Simulation summary

formula; symmetry; method; computed energy band gap [eV]
Al2Sn3N4; P-3m1; r2SCAN+rVV10; 0.00